First-principles data

When Pb2ZrSnO6 in P4mm is calculated with LDA, the wavenumber of the lowest-lying optical phonon at the Brillouin zone centre (negative if imaginary) is -83.41 cm^-1.
We ran PBEsol on PbCdSeTe in R3m (uniaxial strain ∥ [0001]: -1.6%) and found that its wavenumber of the lowest-lying optical phonon at the Brillouin zone centre (negative if imaginary) is 62.03 cm^-1.
When orthorhombic SiSe2 is calculated with r2SCAN+D3(BJ), the wavenumber of the lowest-lying optical phonon at the Brillouin zone centre (negative if imaginary) is 51.66 cm^-1.
We ran SevenNet-0 (machine-learned potential) on TiLi2 in P63/mmc and found that its wavenumber of the lowest-lying optical phonon at the Brillouin zone centre (negative if imaginary) is 118.7 cm^-1.
When 1T-HfSe2 in P-3m1 is calculated with PBE+D3(BJ), the wavenumber of the lowest-lying optical phonon at the Brillouin zone centre (negative if imaginary) is 97.55 cm^-1.
When MgAlSe2I in P2/m is calculated with TPSS, the wavenumber of the lowest-lying optical phonon at the Brillouin zone centre (negative if imaginary) is 45.94 cm^-1.
When ordered Hg0.5Zn0.5S in P63mc (uniaxial strain ∥ [11-20]: +0.8%) is calculated with MACE-MPA-0+D3(BJ) (machine-learned potential), the wavenumber of the lowest-lying optical phonon at the Brillouin zone centre (negative if imaginary) is 26.60 cm^-1.
We ran MACE-MPA-0 (machine-learned potential) on Cu2ZnSnSe4 in I-42m (under 8 GPa pressure) and found that its wavenumber of the lowest-lying optical phonon at the Brillouin zone centre (negative if imaginary) is 38.42 cm^-1.
When a sheet of Pt2SeTe is calculated with PBE, the wavenumber of the lowest-lying optical phonon at the Brillouin zone centre (negative if imaginary) is 96.85 cm^-1.
We ran PET-OMat-S (machine-learned potential) on WVO4 in Cmmm (remark: doubtful: it relaxed to a cell whose proportions differ from the given one's by over 8%) and found that its wavenumber of the lowest-lying optical phonon at the Brillouin zone centre (negative if imaginary) is 152.9 cm^-1.
We ran PBEsol on ordered Hf0.5Ti0.5O2 in I-4m2 (uniaxial strain ∥ [001]: +2%) and found that its wavenumber of the lowest-lying optical phonon at the Brillouin zone centre (negative if imaginary) is -76.69 cm^-1, its average electronic part of the relative permittivity is 5.394, its directionally averaged long-wavelength refractive index is 2.322 and its birefringence n∥ − n⊥ relative to the optic axis is -0.141. When Hf0.5Ti0.5O2 (orthorhombic, Pbcn) is measured, the refractive index is 2.08 (film, at 550 nm, as deposited, XPS Hf:Ti 0.48:0.52).
When MgCdZn2S4 in P3m1 is calculated with MACE-MPA-0 (machine-learned potential), the wavenumber of the lowest-lying optical phonon at the Brillouin zone centre (negative if imaginary) is 34.42 cm^-1.
When CdCl2-type CoCl2 in R-3m (-0.8% uniaxial strain along [11-20]) is calculated with rVV10, the wavenumber of the lowest-lying optical phonon at the Brillouin zone centre (negative if imaginary) is 150.9 cm^-1.
We ran PBE on KInSn in F-43m and found that its wavenumber of the lowest-lying optical phonon at the Brillouin zone centre (negative if imaginary) is 100.8 cm^-1.
When Mn2AgZn in P4/mmm is calculated with PET-OMat-S (machine-learned potential) (remark: not the ground state), the wavenumber of the lowest-lying optical phonon at the Brillouin zone centre (negative if imaginary) is 94.85 cm^-1.
When ordered Ge0.25Si0.75 in Pmn21 ((010) plane strained biaxially by +3%) is calculated with PBEsol, the wavenumber of the lowest-lying optical phonon at the Brillouin zone centre (negative if imaginary) is 95.43 cm^-1.
We ran PBEsol on Na3As in Fm-3m (-0.5% uniaxial strain along [110]) and found that its wavenumber of the lowest-lying optical phonon at the Brillouin zone centre (negative if imaginary) is 90.08 cm^-1.
We ran LDA on zinc-blende GaAs in F-43m (+4.5% shear strain between [110] and [001]) and found that its wavenumber of the lowest-lying optical phonon at the Brillouin zone centre (negative if imaginary) is 266.3 cm^-1.
When In4P2AsSb in P-4m2 (at 2 GPa) is calculated with PBEsol, the wavenumber of the lowest-lying optical phonon at the Brillouin zone centre (negative if imaginary) is 37.39 cm^-1.
When WO3 in Pm-3m ((110) plane strained biaxially by +2%) is calculated with CHGNet 0.3.0 (machine-learned potential), the wavenumber of the lowest-lying optical phonon at the Brillouin zone centre (negative if imaginary) is -212.2 cm^-1.
We ran MACE-MPA-0 (machine-learned potential) on smithsonite (ZnCO3) in R-3c (at 5 GPa) and found that its wavenumber of the lowest-lying optical phonon at the Brillouin zone centre (negative if imaginary) is 147.2 cm^-1.
When hcp Ag in P63/mmc (-1.2% biaxial strain in the (10-10) plane) is calculated with EAM (force field), the wavenumber of the lowest-lying optical phonon at the Brillouin zone centre (negative if imaginary) is 80.13 cm^-1.
We ran PET-OMat-S (machine-learned potential) on Al3P2As in P3m1 (at the lattice parameters of Ga3P2As) and found that its wavenumber of the lowest-lying optical phonon at the Brillouin zone centre (negative if imaginary) is 74.81 cm^-1.
When trigonal Te in P3221 is calculated with LDA, the wavenumber of the lowest-lying optical phonon at the Brillouin zone centre (negative if imaginary) is 78.34 cm^-1.